LaPtBC [P4/nmm, no. 129]; PBE; D_calc: 9.65 g cm⁻³; decomposition energy (negative if stable): 182 meV per atom; cohesive energy of the solid: 6.48 eV atom⁻¹; DOS at EF: 0.18 per eV per atom
magnesium iridium hydride Mg2IrH4 [C2/m, no. 12]; isotropic Eliashberg theory in PBEsol; isotropic Eliashberg Tc: 6.2 K
thallium mercury selenide Tl2Hg3Se4 [C2/c, no. 15]; DD-RSH-CAM with spin-orbit coupling; theoretical smallest vertical gap relative to the band gap Eg, both from DD-RSH-CAM: 0.18 eV
Cs2Au [I4/mmm]; r²SCAN+rVV10, for the best-conducting or the mean polarisation; photon energy at which the interband ε2 reaches 1 for the best-conducting or the mean polarization: 0.43 eV; lowest plasmon energy ħω_p (highest-conductivity or averaged polarization): 7.60 eV
La2MgSi2 [P4/mbm]; PBEsol; magnetization M: 0.00 Bohr magnetons per atom
LiZnI6Br [P1, no. 1]; r²SCAN; ε∞: 4.67; lowest optical phonon frequency at Γ: 18 cm^-1; frequency of the highest optical mode at the Γ point (LO–TO splitting included): 245 cm^-1
intermetallic CaCu4Al [Cmmm, no. 65]; r²SCAN, for the best-conducting or the mean polarisation; lowest plasmon energy ħω_p (highest-conductivity or averaged polarization): 12.14 eV
intermetallic SrCaPd4 [F-43m, no. 216]; phonons alone in r²SCAN, at 300 K; electron λ_mfp (300 K, r2SCAN): 12.9 nm
lanthanum palladium germanide La2Pd3Ge5 [Ibam, no. 72]; r²SCAN; mean atomic volume: 19.6 Å^3/atom
barium carbonate [P63mc, no. 186], gap: HSE06; the Bethe-Salpeter equation (on r²SCAN's bands, from HSE06's gap); energy of the lowest optically active exciton (with Eg from HSE06): 5.78 eV
Cs2SiP2 [Ibam, no. 72]; r²SCAN+rVV10; lowest optical phonon frequency at Γ: 43 cm^-1; frequency of the highest optical mode at the Γ point (LO–TO splitting included): 481 cm^-1
CsKTeS2 [Cmc21, no. 36]; r²SCAN+rVV10; D_calc: 3.69 g cm⁻³; cohesive energy of the solid: 3.05 eV atom⁻¹